Q: What does r²SCAN on r²SCAN+rVV10 geometries give for reacted AlMe3 (split into C2H6Al (on O) and CH3 (on Si)) on amorphous SiO2 with 4.1 OH groups/nm² (coverage 0.69 × 10¹⁴ cm⁻²) (remark: one small patch, and a learned potential made the glass; the surface is metastable, as it has a lower form; other products may be lower)?
A: The vacuum level with the adsorbate relative to that of the adsorbate-free surface is -0.27 eV.